In2SeS (Pmn21) was studied in r2SCAN+D3(BJ), where its hole effective mass (harmonic mean over directions) equals 0.409 m_0.

Within DFT (LDA), NaLiTe (P42/mmc) is found to have a hole effective mass (harmonic mean over directions) of 0.549 m_0.

Within r2SCAN+D3(BJ)-ATM, BeMg3S4 (Cm) is found to have a hole effective mass (harmonic mean over directions) of 0.727 m_0.

Within DFT-r2SCAN, MgPbSeS (I41md) is found to have a hole effective mass (harmonic mean over directions) of 0.242 m_0.

YAsO3 (R3m) was studied in SCAN (remark: doubtful), where its hole effective mass (harmonic mean over directions) equals 2.311 m_0.

Within DFT-PBEsol, Cs2Sn2Cl5I (Amm2) is found to have a hole effective mass (harmonic mean over directions) of 0.122 m_0.

RbAlTe2 (I4/mcm) was studied in DFT (LDA), where its hole effective mass (harmonic mean over directions) equals 0.635 m_0.

Bi3AsO4F4 (P1) was studied in rVV10, where its hole effective mass (harmonic mean over directions) equals 0.882 m_0, its arithmetic mean of the Voigt and Reuss shear moduli equals 13.63 GPa, its Young's modulus E in the Hill approximation equals 35.65 GPa and its polycrystalline Poisson's ratio ν (Hill average) equals 0.308.

ZrV2O4 (Imma) was studied in DFT-PBEsol, where its hole effective mass (harmonic mean over directions) equals 0.441 m_0, its arithmetic mean of the Voigt and Reuss shear moduli equals 66.10 GPa, its Young's modulus E in the Hill approximation equals 180.7 GPa, its highest spin moment of any atom equals 1.710 Bohr magnetons and its polycrystalline Poisson's ratio ν (Hill average) equals 0.367.

Within DFT-r2SCAN, LiBeAs (P63/mmc) is found to have a hole effective mass (harmonic mean over directions) of 0.373 m_0.

Within r2SCAN+D4, Hg4As5P3 (P1) (remark: doubtful) is found to have a hole effective mass (harmonic mean over directions) of 0.494 m_0.

Within DFT-PBEsol, HgZn4S4Se (Imm2) is found to have a hole effective mass (harmonic mean over directions) of 0.290 m_0, an arithmetic mean of the Voigt and Reuss shear moduli of 28.39 GPa, a Young's modulus E in the Hill approximation of 75.25 GPa, a polycrystalline Poisson's ratio ν (Hill average) of 0.325 and a polycrystalline longitudinal elastic wave velocity vl of 4.547 km s⁻¹.

Within AM05, KIBr2 (R-3m) is found to have a hole effective mass (harmonic mean over directions) of 1.266 m_0, an arithmetic mean of the Voigt and Reuss shear moduli of 3.06 GPa, a Young's modulus E in the Hill approximation of 8.43 GPa, an elastic tensor component C11 of 19.79 GPa and an elastic tensor component C12 of 14.51 GPa.

Within DFT-PBEsol, Hf2TiO6 (C2/m) (remark: doubtful) is found to have a hole effective mass (harmonic mean over directions) of 3.120 m_0.

BaSnZr2O6 (Imm2) was studied in AM05, where its hole effective mass (harmonic mean over directions) equals 1.053 m_0.

I4Br3F (Imm2) was studied in rVV10 (remark: doubtful), where its hole effective mass (harmonic mean over directions) equals 1.578 m_0.